Simulation summary

| crystal | system | method | remark | k_ion (Maxwellian electrons, kBT = 2 eV) [m³/s] | k_ion (Maxwellian electrons, kBT = 3 eV) [m³/s] | k_ion (Maxwellian electrons, kBT = 5 eV) [m³/s] | k_ion (Maxwellian electrons, kBT = 10 eV) [m³/s] |
|---|---|---|---|---|---|---|---|
| gaseous FeCpMe(CO) | name: carbonyl(cyclopentadienyl)(methyl)iron | binary-encounter-Bethe (BEB) theory on Hartree-Fock orbitals with an ωB97M-V threshold | not checked against measurements; Hartree-Fock's electronic state may differ from DFT's | 7.1e-16 | 4.5e-15 | 2.5e-14 | 1.2e-13 |
| gaseous MoCpH2 | name: (cyclopentadienyl)dihydridomolybdenum | binary-encounter-Bethe (BEB) theory on Hartree-Fock orbitals with an ωB97M-V threshold | not checked against measurements; Hartree-Fock's electronic state may differ from DFT's | 7.2e-16 | 4.8e-15 | 2.7e-14 | 1.2e-13 |
| gaseous InBr2 | name: indium dibromide | binary-encounter-Bethe (BEB) theory on Hartree-Fock orbitals with an ωB97M-V threshold | not checked against measurements | 4.5e-16 | 3.5e-15 | 2.1e-14 | 9.7e-14 |
| gaseous MeSH | name: methanethiol | binary-encounter-Bethe (BEB) theory on Hartree-Fock orbitals with an ωB97M-V threshold | not checked against measurements | 2.6e-16 | 1.9e-15 | 1.1e-14 | 5.3e-14 |
| gaseous Al(OEt)2 | name: diethoxoaluminium | binary-encounter-Bethe (BEB) theory on Hartree-Fock orbitals with an ωB97M-V threshold | not checked against measurements | 5e-16 | 3.3e-15 | 2e-14 | 1.1e-13 |
| gaseous TeH(SiMe3) | name: hydrido(trimethylsilyl)tellurium | binary-encounter-Bethe (BEB) theory on Hartree-Fock orbitals with an ωB97M-V threshold | not checked against measurements | 9.4e-16 | 5.9e-15 | 3.1e-14 | 1.4e-13 |
| gaseous Ga(OAc)3 | name: tris(acetato)gallium | binary-encounter-Bethe (BEB) theory on Hartree-Fock orbitals with an ωB97M-V threshold | not checked against measurements | 2.4e-16 | 2.4e-15 | 1.9e-14 | 1.2e-13 |
| gaseous SbH2F | name: fluorodihydridoantimony | binary-encounter-Bethe (BEB) theory on Hartree-Fock orbitals with an ωB97M-V threshold | not checked against measurements | 1.6e-16 | 1.3e-15 | 8.2e-15 | 4.1e-14 |